Computed values

Q: What does DFT-r2SCAN give for a (0 0 1)-oriented surface of Na$_{12}$Nb$_{4}$O$_{15}$(O$_{2}$) in P1, #1?
A: The surface energy is 0.80 J/m2.

Task: estimate the DFT-r2SCAN result for SrLaAlTiO$_{6}$(1 1 1) surface in P4bm, #100.
Answer: surface energy 1.49 J/m2

Q: What does r2SCAN+rVV10 give for the (2-1-16) surface of MgHf(BO3)2 in R-3?
A: The surface energy is 1.34 J/m2.

Q: What does DFT-r2SCAN give for the (118) surface of Be4GeN4 in P42/nmc?
A: The surface energy is 1.97 J/m2.

Task: estimate the DFT-r2SCAN result for Cr$_{3}$RuO$_{6}$(1 1 1) surface in C2, #5.
Answer: surface energy 1.65 J/m2

Task: estimate the DFT-r2SCAN result for Hf$_{3}$ZnC$_{2}$Bi(0001) surface in R3m, #160.
Answer: surface energy 0.23 J/m2

Q: What does rev-vdW-DF2 give for the (0001) surface of InTe2 in P-3m1?
A: The surface energy is 0.29 J/m2.

Q: What does r2SCAN+rVV10 give for MgCN$_{2}$(1 0 0) surface in I-42d, #122?
A: The surface energy is 0.32 J/m2.

Task: estimate the DFT-r2SCAN result for HfTa$_{2}$ON$_{4}$(0 0 1) surface in Cmcm, #63.
Answer: surface energy 1.28 J/m2

Task: estimate the r2SCAN+rVV10 result for the (100) surface of Rb2CoSe2 in Ibam.
Answer: surface energy 0.34 J/m2

Q: What does r2SCAN+rVV10 give for the (103) surface of SrCaSiO4 in P21/c?
A: The surface energy is 1.14 J/m2.

Task: estimate the DFT-r2SCAN result for Ir$_{2}$ZrAl(1 0 0) surface in P4/mmm, #123.
Answer: surface energy 2.13 J/m2

Q: What does r2SCAN+rVV10 give for the (11-20) surface of Ba7Bi2O12 in R32?
A: The surface energy is 0.86 J/m2.

Task: estimate the DFT-r2SCAN result for Mo$_{2}$GaB$_{2}$(2 0 1) surface in P4/mbm, #127.
Answer: surface energy 2.04 J/m2

Task: estimate the DFT-r2SCAN result for the (110) surface of Ba4ThHf3O12 in P4/mnc.
Answer: surface energy 1.15 J/m2

Q: What does DFT-r2SCAN give for the (20-21) surface of ZrNbNi6 in P-6m2 (no spin)?
A: The surface energy is 2.41 J/m2.